Simulation summary

AgAlSnSe<sub>4</sub> (Imma), neutral Sn vacancy, 28-atom simulation cell, with respect to the elemental phases; PET-OMAD-S (machine-learned potential); defect formation energy 3.82 eV
BaAuSb (P6<sub>3</sub>/mmc), neutral Sb vacancy, 24-atom simulation cell, with respect to the elemental phases; LAK (remark: doubtful: it includes the strain energy of another functional's geometry); defect formation energy 2.16 eV
CaYSeS (R3m), neutral Se vacancy, 28-atom simulation cell, with respect to the elemental phases; PET-OMat-S (machine-learned potential); defect formation energy 4.42 eV
Y<sub>2</sub>CuSe (P2<sub>1</sub>/m), neutral Y interstitial, 32-atom simulation cell, with respect to the elemental phases; MS1 (remark: doubtful: it includes the strain energy of another functional's geometry); defect formation energy 3.96 eV
LiBa<sub>3</sub>Ru<sub>2</sub>O<sub>9</sub> (P-3m1), neutral O vacancy (next to 1 Ru), 30-atom simulation cell, with respect to the elemental phases; DFT-r2SCAN; defect formation energy 2.76 eV
Hf5ZrC3N3 (P3m1), neutral C-on-N antisite (site 2 of 3), 36-atom cell, from the pure elements; MACE-MPA-0 (machine-learned potential); defect formation energy 1.41 eV
Y<sub>3</sub>Cu<sub>9</sub>Al<sub>2</sub> (C2/m), neutral Y vacancy (18-fold site), 28-atom simulation cell, with respect to the elemental phases; rMS-RPBEl (remark: doubtful: it includes the strain energy of another functional's geometry); defect formation energy 3.61 eV
Ga6AlN7 (Cm), neutral Ga-on-N antisite (site 2 of 7), 28-atom cell, from the pure elements; DFT-r2SCAN; defect formation energy 7.12 eV
ZnGaBi (F-43m), neutral Zn vacancy, 24-atom simulation cell, with respect to the elemental phases; optB88-vdW (remark: doubtful); defect formation energy 0.27 eV
GaAl<sub>3</sub>As<sub>2</sub>P<sub>2</sub> (Pm), neutral Ga vacancy, 32-atom simulation cell, with respect to the elemental phases; DFT-PBEsol (remark: doubtful); defect formation energy 4.41 eV
HfTaSe<sub>3</sub>Te (P3m1), neutral Ta on the Hf site, 24-atom simulation cell, with respect to the elemental phases; r2SCAN+D3(BJ); defect formation energy 2.09 eV
NaHgBiF<sub>6</sub> (P3), neutral H interstitial defect, 27-atom simulation cell, with respect to the elemental phases; DFT-r2SCAN; defect formation energy 0.95 eV
Zr<sub>3</sub>Co<sub>8</sub>Ni (Cm), neutral Zr on the Co site (site 1 of 4), 36-atom simulation cell, with respect to the elemental phases; DFT-HSE06 (remark: doubtful: it includes the strain energy of another functional's geometry); defect formation energy 1.26 eV
W<sub>2</sub>TiMoS<sub>8</sub> (P3m1), neutral S vacancy (site 6 of 8), 48-atom simulation cell, with respect to the elemental phases; r2SCAN+D3(BJ); defect formation energy 3.74 eV
Au<sub>5</sub>AgSb (P4/mmm), neutral Au on the Ag site, 28-atom simulation cell, with respect to the elemental phases; r2SCAN+SOC (remark: doubtful: it includes the strain energy of another functional's geometry); defect formation energy 0.18 eV
TaNbPt<sub>14</sub> (P4/mmm), neutral Pt vacancy (site 5 of 5), 32-atom simulation cell, with respect to the elemental phases; SCAN (remark: doubtful: it includes the strain energy of another functional's geometry); defect formation energy 1.53 eV
PtPdAl (Pnma), neutral Al vacancy, 24-atom simulation cell, with respect to the elemental phases; DFT-r2SCAN; defect formation energy 3.16 eV
Ti6CoSb2 (P-62m), neutral Sb vacancy, 27-atom cell, from the pure elements; DFT (LDA) (remark: doubtful: it includes the strain energy of another functional's geometry); defect formation energy 4.39 eV
LaFeAl11 (P-1), neutral Al vacancy (next to 10 Al), 26-atom cell, from the pure elements; DFT (LDA) (remark: doubtful: it includes the strain energy of another functional's geometry); defect formation energy 0.33 eV
In<sub>5</sub>AlAs<sub>2</sub>Sb<sub>4</sub> (P1), neutral As on the Sb site (site 4 of 4), 36-atom simulation cell, with respect to the elemental phases; DFT-PBEsol; defect formation energy -0.27 eV
Y7Pd2Se2 (Imm2), neutral Pd vacancy, 33-atom cell, from the pure elements; DFT-PBEsol; defect formation energy 2.59 eV
AcHgO6I (P312), neutral Ac interstitial, 27-atom cell, from the pure elements; DFT-HSE06 (remark: doubtful: it includes the strain energy of another functional's geometry); defect formation energy -1.10 eV
Ta<sub>2</sub>W<sub>3</sub>C<sub>5</sub> (Amm2), neutral Ta vacancy, 30-atom simulation cell, with respect to the elemental phases; DFT-PBEsol; defect formation energy 5.66 eV
Ta<sub>4</sub>NbMo<sub>3</sub> (Pmmm), neutral Ta on the Nb site, 32-atom simulation cell, with respect to the elemental phases; DFT-HSE06 (remark: doubtful: it includes the strain energy of another functional's geometry); defect formation energy -0.05 eV